optB88-vdW//rev-vdW-DF2 predicts that CH2CHOH on the (110) surface of molybdenum (remark: the same calculation in rev-vdW-DF2 missed its lab check on binding energies) has a Gibbs adsorption energy within the harmonic approximation at 200 °C and 10 Pa of -0.46 eV, a Gibbs adsorption energy within the harmonic approximation at 300 °C and 10 Pa of -0.18 eV and a Gibbs adsorption energy within the harmonic approximation at 400 °C and 10 Pa of 0.09 eV.